Simulation summary

crystal	system	method	remark	log10 of the forward rate constant in s⁻¹ (200 °C)	log10 of the forward rate constant in s⁻¹ (300 °C)	log10 of the forward rate constant in s⁻¹ (400 °C)
the reaction Si2H6* → 2 SiH3* on Ir(111) precovered with 3.1 acac per nm²	1.61 nm² cell, acac: acetylacetonate	harmonic transition-state theory on RPBE//rev-vdW-DF2	it may split as it lands; the layer has a lower arrangement that the search missed; the layer rearranges into a higher form than its reference, and a lower one may exist; the search may have missed a lower arrangement of the layer; the path may rise further; only an estimate, as no saddle converged; the reactant is unbound in this method, so this means little	-5.4	-2.6	-0.6
reaction Rh(EtCp)(chd)* → Rh(cyclo[CH2CHCHCHCHCH])(EtCp)* + H* on Rh(211) precovered with 1.1 (EtCp) per nm²	1.78 nm² cell, chd: 1,3-cyclohexadiene	harmonic transition-state theory on r²SCAN+rVV10//rev-vdW-DF2	the same calculation in rev-vdW-DF2 missed its lab check on clean surfaces' barriers; an adsorbate's ring lies on the surface, and has nearly left its metal; the slab's lower magnetic state isn't used; may be too fast, as any rise to the separated fragments isn't counted	8.6	9.4	10.1
HCOOH(ads) → COOH(ads) + H(ads) on Mo(321) at a CO precoverage of 9.0 nm⁻²	slab cell with a surface area of 1.11 nm²	harmonic transition-state theory on rev-vdW-DF2	this method missed its lab check on clean surfaces' barriers; the surface itself rearranges; the layer has a lower arrangement that the search missed; the layer rearranges into a higher form than its reference, and a lower one may exist; the search may have missed a lower arrangement of the layer	7.2	8.1	8.8